Calculated properties

near-interface Sn_Ga in an a-Al2O3/a-InGa3Zn2O8 stack, 0.7 Å into the a-InGa3Zn2O8 from interface 1 by r²SCAN (remark: one site in one model; one charge is only metastable; the glass itself may hold the carrier; the same calculation in HSE06 missed its lab check) → (+1/0) charge transition level above the a-InGa3Zn2O8 VBM 2.33 eV
interstitial H near the interface of amorphous HfO2 on amorphous InGa3Zn2O8, 3.4 Å into the amorphous HfO2 from interface 2, bonded to 1 O at charge +1, bonded to 2 Hf at charge -1 by TASK (remark: one site in one model; a metastable level in HSE06; the same calculation in HSE06 missed its lab check) → (0/-1) charge transition level above the a-InGa3Zn2O8 VBM 1.04 eV